With RPBE, we obtain for Sb on Si's site in MoSi2 (space group I4/mmm) (remark: not checked against measurements) a formation energy relative to that of Sb's most stable site (extreme Mo-rich limit, where a native defect costs no energy) of 0.00 eV, a formation energy relative to that of Sb's most stable site (extreme Si-rich limit, where a native defect costs no energy) of 0.08 eV and a formation energy relative to that of Sb's most stable site (chemical potentials midway between their two extremes) of 0.00 eV.
Calculations on Sb at an interstitial site (Sb_i) in cubic CoSi2 (space group Fm-3m) with r²SCAN (remark: not checked against measurements; may not be converged with the cell's size) yield a formation energy relative to that of Sb's most stable site (extreme Co-rich limit, where a native defect costs no energy) of 5.19 eV, a formation energy relative to that of Sb's most stable site (extreme Si-rich limit, where a native defect costs no energy) of 4.72 eV and a formation energy relative to that of Sb's most stable site (chemical potentials midway between their two extremes) of 4.96 eV.
Calculations on a Sb-on-Cu substitution (Sb_Cu) in tetragonal CuAl2 (space group I4/mcm) with r²SCAN (remark: not checked against measurements) yield a formation energy relative to that of Sb's most stable site (extreme Cu-rich limit, where a native defect costs no energy) of 2.10 eV, a formation energy relative to that of Sb's most stable site (extreme Al-rich limit, where a native defect costs no energy) of 0.77 eV and a formation energy relative to that of Sb's most stable site (chemical potentials midway between their two extremes) of 1.44 eV.
Calculations on a Sb-on-Ru substitution (Sb_Ru) in cubic RuAl (space group Pm-3m) with r²SCAN (remark: not checked against measurements; may not be converged with the cell's size) yield a formation energy relative to that of Sb's most stable site (extreme Ru-rich limit, where a native defect costs no energy) of 2.35 eV, a formation energy relative to that of Sb's most stable site (extreme Al-rich limit, where a native defect costs no energy) of 0.45 eV and a formation energy relative to that of Sb's most stable site (chemical potentials midway between their two extremes) of 1.40 eV.